When an intermediate of the gas-phase ligand exchange Ti(CH3CH(CH3)O)4 + BH3 → TiH(CH3CH(CH3)O)3 + BH2OCH(CH3)2 (spin multiplicity 1, containing both the breaking and the forming bonds) is calculated with ωB97X-D3(BJ), the scissile Ti–O bond distance is 1.94 Å, the bond order (Mayer) of the Ti–O bond broken on going from reactants to products is 0.51, the scissile B–H bond distance is 1.25 Å, the bond order (Mayer) of the B–H bond broken on going from reactants to products is 0.74, the Ti-H bond distance (bond that forms during the reaction) is 2.10 Å and the titanium-hydrogen bond order from Mayer analysis for the bond that the reaction forms is 0.21.

When an interstitial H atom near the interface of an Al2O3 layer on Ge(001) (0.9 Å into the amorphous Al2O3 from interface 1, the upper (001) face of Ge against Al2O3, bonded to 1 O at charge +1, bonded to 1 O at charge -1) is calculated with HISS (remark: one site in one model; includes a wider rearrangement of the stack; the H stays a proton, with its electrons on the stack's own atoms; the same calculation in HSE06 missed its lab check), the spacing of the (q/q−1) and (q+1/q) charge transition levels, U_eff = ε(q/q−1) − ε(q+1/q), at q = 0 is -0.41 eV.

When a C atom (in C9H17N2Zr; bonded to 3 H and N; one of 4 alike) of the adsorbed product of the step Si-H* + ZrCp(NMe2)3 → Si-Zr(C5H5)(NMe2)2* + HNMe2 on Si0.5Ge0.5(100)-(2×1), with one H on each dimer atom (coverage 0.82 per nm²) is calculated with HSE06 ΔSCF on r2SCAN+rVV10 geometries (remark: its lab check passed, but had no case like this; one random arrangement of the alloy; the product may have lower forms), the C 1s BE (vs. E_vac of the adsorbate-free surface, one-point calibration to experiment) is 290.45 eV.

We ran PBEsol with a finer k-mesh on r2SCAN+rVV10 geometries on a metal-ferroelectric-metal stack of (001)-oriented Pca2_1 Hf0.5Zr0.5O2 and Cu(001) electrodes at zero bias (8 cation layers, ordered cation arrangement, fcc copper pseudomorphic to the film, single ferroelectric domain, abrupt junctions, P relative to centrosymmetric cubic fluorite) (remark: the same calculation in HSE06 missed its lab check) and found that its electron barrier Φ_e at the interface with positive bound polarization charge is 1.86 eV.

When I_As in Al4 As1 Sb3 (P-43m) (ordered alloy) is calculated with DD-RSH-CAM (remark: spin-orbit coupling matters here, and is left out; a charge may not be stable), the (+2/+1) level relative to the valence band maximum is 1.17 eV, the (+2/+1) level's depth below the conduction band minimum is 0.31 eV, the (+1/0) level relative to the valence band maximum is 1.21 eV and the (+1/0) level's depth below the conduction band minimum is 0.26 eV.

When SiMe3Cl adsorbed on bare tetragonal SrTiO3(001), SrO-ended (coverage 0.83 per nm², reacted: split into SiC3H9 (on O) and Cl (on Sr), 1 Si-Cl bond opened) is calculated with RPBE-D3//r2SCAN+rVV10 (remark: not checked against measurements; the real surface's reconstruction is left out; other products may be lower), the adsorption energy with surface reaction, referenced to the gas-phase molecule (exothermic negative) is -2.87 eV.

When a shorted capacitor of tetragonal (P4mm) PbZr0.5Ti0.5O3 (001) between Ni-ended NiAl(001) electrodes (16 cation planes thick, ending in (Zr,Ti)O2 below and PbO above, ordered alloy, CsCl-type NiAl strained to fit the film, abrupt single-domain model, polarized toward the top interface, planes counted from the interface that the polarization points away from) is calculated with r2SCAN+rVV10 (remark: not checked against measurements), the mean cation Bader charge q_Bader in cation plane 13 is 2.46 e, the mean cation Bader charge q_Bader in cation plane 14 is 1.40 e, the mean cation Bader charge q_Bader in cation plane 15 is 2.46 e and the mean cation Bader charge q_Bader in cation plane 16 is 0.92 e.

When Cu substituting for Al at the Al core of a 30° Shockley partial in aluminium arsenide (F-43m) (Burgers vector 1/6⟨112⟩, line along ⟨110⟩, glide plane (111), core structure: glide set, with its core atoms paired along the line, one defect per 16.1 Å of line) is calculated with dielectric-dependent r2SCAN hybrid on r2SCAN geometries (remark: the same calculation in r2SCAN missed its lab check in Si), the binding energy to the dislocation (positive = attractive) for a mid-gap Fermi level, charge state 0 at the core and -1 in the bulk is 1.52 eV.

When an extra Cl atom in amorphous Al60Ti40 (mean over cells, without zero-point energy) is calculated with RPBE on rescaled r2SCAN geometries (remark: not checked against measurements; a site's energy may be too low, if the glass itself settled; a most stable site has a host atom moved to another place, and a lower one may have been missed; the glass itself settled at a site, which makes this unsure; a learned potential made the glass), the solution energy per atom at the most stable site relative to Cl2 gas is -0.23 eV.

We ran HSE on the (H_i–V_B) defect complex in boron nitride (F-43m) (charge +1, spin 3/2, about C3v symmetry, nucleus: B with 4 N at 1.53 to 1.57 Å, 1.53 Å from the atom with the most spin, mean of 6 alike) (remark: a state with opposed spins is lower; not HSE06's ground state; in a test radical the isotropic part was over 25% off the all-electron value) and found that its A(¹¹B) principal value (smallest in magnitude) is -5.00 MHz, its boron-11 HFC principal value (second largest in magnitude) is -7.78 MHz, its largest-magnitude principal value of A(¹¹B) is -8.55 MHz and its core spin-polarisation contribution to the ¹¹B Fermi contact term is 0.64 MHz.

When Ti/Al(111) (single adatom, 1.5% biaxial tensile strain) is calculated with GGA-PBEsol (remark: the same calculation in r2SCAN+rVV10 missed its lab check on metal adatoms), the adatom binding energy relative to the free atom (negative = bound) is -3.716 eV.

We ran r²SCAN on tungsten diffusing interstitially in tantalum diboride (P6/mmm) and found that its magnetic moment of W at the transition state is 0 μ_B, its saddle-point relaxation volume is 31.3 Å³, its d_min(W-B) at the TS is 2.15 Å and its d_min(W-Ta) at the TS is 2.54 Å.